ReAlSn (P4/nmm) / PBEsol / single-crystal elastic constant C44 137.6 GPa / Hill-averaged Poisson ratio 0.228 / polycrystalline P-wave velocity 5.301 km s⁻¹ / shear sound speed (polycrystalline) 3.145 km s⁻¹ / Debye temperature (elastic) 407.1 K
Zr₃Pt₂PdZn₃ (P-62m) / PET-OMAD-S (machine-learned potential) / single-crystal elastic constant C44 74.66 GPa / Hill-averaged Poisson ratio 0.328 / polycrystalline P-wave velocity 4.547 km s⁻¹ / shear sound speed (polycrystalline) 2.299 km s⁻¹ / Debye temperature (elastic) 299.0 K
Hf₂TaW₂N₅ (P3m1) / MACE-MPA-0 (machine-learned potential) / single-crystal elastic constant C44 92.61 GPa / Hill-averaged Poisson ratio 0.312 / polycrystalline P-wave velocity 5.617 km s⁻¹ / shear sound speed (polycrystalline) 2.936 km s⁻¹ / Debye temperature (elastic) 441.0 K
MgAl2Se4 (P-42m) / PET-OMAD-S (machine-learned potential) / single-crystal elastic constant C44 21.79 GPa / Hill-averaged Poisson ratio 0.293 / polycrystalline P-wave velocity 4.191 km s⁻¹ / shear sound speed (polycrystalline) 2.266 km s⁻¹ / Debye temperature (elastic) 258.3 K
SrLa₂ZnO₅ (I4/mcm) / SevenNet-l3i5 (machine-learned potential) / single-crystal elastic constant C44 38.20 GPa / highest zone-center phonon frequency of the computed cell 620.6 cm-1 / Hill-averaged Poisson ratio 0.304 / polycrystalline P-wave velocity 5.130 km s⁻¹ / shear sound speed (polycrystalline) 2.722 km s⁻¹ / Debye temperature (elastic) 366.0 K
NbAg2Au (I4/mmm) / MACE-MPA-0 (machine-learned potential) (remark: doubtful: it relaxed to a cell whose proportions differ from the given one's by over 8%) / single-crystal elastic constant C44 62.01 GPa / Hill-averaged Poisson ratio 0.366 / polycrystalline P-wave velocity 3.903 km s⁻¹ / shear sound speed (polycrystalline) 1.794 km s⁻¹ / Debye temperature (elastic) 229.9 K
Ta₄Mo₃ (P6/mmm) / SevenNet-l3i5 (machine-learned potential) / single-crystal elastic constant C44 36.87 GPa / Hill-averaged Poisson ratio 0.411 / polycrystalline P-wave velocity 4.602 km s⁻¹ / shear sound speed (polycrystalline) 1.787 km s⁻¹ / Debye temperature (elastic) 231.6 K
Mg2YZn4 (I4/mmm) / PET-OMAD-S (machine-learned potential) / single-crystal elastic constant C44 22.65 GPa / Hill-averaged Poisson ratio 0.281 / polycrystalline P-wave velocity 4.408 km s⁻¹ / shear sound speed (polycrystalline) 2.433 km s⁻¹ / Debye temperature (elastic) 309.2 K
WRuCo₂ (P4/mmm) / PET-OMat-S (machine-learned potential) / single-crystal elastic constant C44 190.2 GPa / Hill-averaged Poisson ratio 0.267 / polycrystalline P-wave velocity 5.775 km s⁻¹ / shear sound speed (polycrystalline) 3.255 km s⁻¹ / Debye temperature (elastic) 463.5 K
Al₄P₂AsSb (P3m1) / PET-OMat-S (machine-learned potential) / single-crystal elastic constant C44 31.55 GPa / Hill-averaged Poisson ratio 0.273 / estimated Vickers hardness (empirical correlation) 5.300 GPa / polycrystalline P-wave velocity 5.906 km s⁻¹ / shear sound speed (polycrystalline) 3.302 km s⁻¹ / Debye temperature (elastic) 381.3 K
TaNbV₂C₃ (R3m) / PET-MAD-S 1.6 (machine-learned potential) / single-crystal elastic constant C44 86.40 GPa / Hill-averaged Poisson ratio 0.268 / polycrystalline P-wave velocity 6.553 km s⁻¹ / shear sound speed (polycrystalline) 3.689 km s⁻¹ / Debye temperature (elastic) 547.4 K
Fe2CoPd2Ni (P4mm) / MACE-MPA-0 (machine-learned potential) / single-crystal elastic constant C44 109.5 GPa / Hill-averaged Poisson ratio 0.304 / polycrystalline P-wave velocity 5.458 km s⁻¹ / shear sound speed (polycrystalline) 2.898 km s⁻¹ / Debye temperature (elastic) 409.4 K
TaTi₅C₃ (P31m) / GFN1-xTB (tight binding) / single-crystal elastic constant C44 98.40 GPa / Hill-averaged Poisson ratio 0.277 / polycrystalline P-wave velocity 7.020 km s⁻¹ / shear sound speed (polycrystalline) 3.897 km s⁻¹ / Debye temperature (elastic) 567.9 K
TiMnRhPb (F-43m) / PBEsol / single-crystal elastic constant C44 82.39 GPa / Hill-averaged Poisson ratio 0.323 / polycrystalline P-wave velocity 5.054 km s⁻¹ / shear sound speed (polycrystalline) 2.583 km s⁻¹ / Debye temperature (elastic) 348.5 K
ZnNi₄AlP (P4/mmm) / SevenNet-0 (machine-learned potential) / single-crystal elastic constant C44 38.44 GPa / Hill-averaged Poisson ratio 0.385 / polycrystalline P-wave velocity 5.559 km s⁻¹ / shear sound speed (polycrystalline) 2.404 km s⁻¹ / Debye temperature (elastic) 352.3 K
Mg2LaNbO6 (R3) / SevenNet-0 (machine-learned potential) / single-crystal elastic constant C44 47.87 GPa / Hill-averaged Poisson ratio 0.300 / polycrystalline P-wave velocity 6.034 km s⁻¹ / shear sound speed (polycrystalline) 3.226 km s⁻¹ / Debye temperature (elastic) 462.1 K
MgSc₂CAs (P4/mmm) / SevenNet-0 (machine-learned potential) / single-crystal elastic constant C44 19.13 GPa / Hill-averaged Poisson ratio 0.371 / polycrystalline P-wave velocity 5.780 km s⁻¹ / shear sound speed (polycrystalline) 2.621 km s⁻¹ / Debye temperature (elastic) 342.3 K
Hg₂SnGeAs₄ (I-4) / PBEsol / single-crystal elastic constant C44 35.05 GPa / Hill-averaged Poisson ratio 0.305 / polycrystalline P-wave velocity 3.651 km s⁻¹ / shear sound speed (polycrystalline) 1.935 km s⁻¹ / Debye temperature (elastic) 215.7 K
Y₂Sc₂Ge₂N (I4/mmm) / PET-OMat-S (machine-learned potential) / single-crystal elastic constant C44 42.78 GPa / Hill-averaged Poisson ratio 0.238 / polycrystalline P-wave velocity 5.693 km s⁻¹ / shear sound speed (polycrystalline) 3.336 km s⁻¹ / Debye temperature (elastic) 404.4 K
ScCu₂Ga₃ (P6/mmm) / PET-OMat-S (machine-learned potential) / single-crystal elastic constant C44 49.22 GPa / Hill-averaged Poisson ratio 0.270 / polycrystalline P-wave velocity 4.901 km s⁻¹ / shear sound speed (polycrystalline) 2.751 km s⁻¹ / Debye temperature (elastic) 362.6 K
Pb₈S₃Se₄Te (R3m) / PET-MAD-S 1.6 (machine-learned potential) / single-crystal elastic constant C44 38.49 GPa / Hill-averaged Poisson ratio 0.292 / polycrystalline P-wave velocity 3.218 km s⁻¹ / shear sound speed (polycrystalline) 1.744 km s⁻¹ / Debye temperature (elastic) 188.3 K
YNi2Ga (R-3m) / SevenNet-l3i5 (machine-learned potential) / single-crystal elastic constant C44 29.39 GPa / Hill-averaged Poisson ratio 0.332 / polycrystalline P-wave velocity 4.698 km s⁻¹ / shear sound speed (polycrystalline) 2.354 km s⁻¹ / Debye temperature (elastic) 306.4 K
MgY₂Ag (P4mm) / PET-OMat-S (machine-learned potential) / single-crystal elastic constant C44 28.84 GPa / Hill-averaged Poisson ratio 0.300 / polycrystalline P-wave velocity 3.814 km s⁻¹ / shear sound speed (polycrystalline) 2.039 km s⁻¹ / Debye temperature (elastic) 229.7 K
YTeH (P-6m2) / SevenNet-0+D3(BJ) (machine-learned potential) / single-crystal elastic constant C44 47.35 GPa / Hill-averaged Poisson ratio 0.229 / polycrystalline P-wave velocity 4.517 km s⁻¹ / shear sound speed (polycrystalline) 2.679 km s⁻¹ / Debye temperature (elastic) 333.2 K
Y3NiZn2Al3 (P-62m) / MACE-MPA-0 (machine-learned potential) / single-crystal elastic constant C44 58.82 GPa / Hill-averaged Poisson ratio 0.241 / polycrystalline P-wave velocity 5.001 km s⁻¹ / shear sound speed (polycrystalline) 2.922 km s⁻¹ / Debye temperature (elastic) 356.2 K
Zr₅Co (P4/mmm) / EAM (force field) / single-crystal elastic constant C44 57.85 GPa / Hill-averaged Poisson ratio 0.351 / polycrystalline P-wave velocity 4.655 km s⁻¹ / shear sound speed (polycrystalline) 2.232 km s⁻¹ / Debye temperature (elastic) 272.0 K
Mg₂Ni (I4/mcm) / SevenNet-l3i5 (machine-learned potential) / single-crystal elastic constant C44 25.44 GPa / Hill-averaged Poisson ratio 0.343 / polycrystalline P-wave velocity 5.519 km s⁻¹ / shear sound speed (polycrystalline) 2.699 km s⁻¹ / Debye temperature (elastic) 349.7 K [measured: Mg2Ni (P6222): Debye temperature 420 K (Ni-site Debye temperature only, from gamma-ray scattering, nuclear resonant photon scattering)]
Li₂Ta₂SeS₃ (P3m1) / PET-OMat-S (machine-learned potential) / single-crystal elastic constant C44 45.11 GPa / Hill-averaged Poisson ratio 0.241 / polycrystalline P-wave velocity 4.591 km s⁻¹ / shear sound speed (polycrystalline) 2.682 km s⁻¹ / Debye temperature (elastic) 348.4 K
TiGe3C4 (P3m1) / PET-OMAD-S (machine-learned potential) / single-crystal elastic constant C44 60.34 GPa / Hill-averaged Poisson ratio 0.271 / polycrystalline P-wave velocity 7.437 km s⁻¹ / shear sound speed (polycrystalline) 4.171 km s⁻¹ / Debye temperature (elastic) 600.5 K
MgHgPb₂P₄ (I-4) / PET-MAD-S 1.6 (machine-learned potential) / single-crystal elastic constant C44 30.58 GPa / highest zone-center phonon frequency of the computed cell 348.5 cm-1 / Hill-averaged Poisson ratio 0.329 / polycrystalline P-wave velocity 3.805 km s⁻¹ / shear sound speed (polycrystalline) 1.922 km s⁻¹ / Debye temperature (elastic) 214.4 K
Cd₅S₃Te₂ (R3m) / PBEsol / single-crystal elastic constant C44 12.91 GPa / Hill-averaged Poisson ratio 0.362 / polycrystalline P-wave velocity 3.630 km s⁻¹ / shear sound speed (polycrystalline) 1.688 km s⁻¹ / Debye temperature (elastic) 185.8 K
IrAgCuAl (F-43m) / SOGGA11 / single-crystal elastic constant C44 84.70 GPa / Hill-averaged Poisson ratio 0.416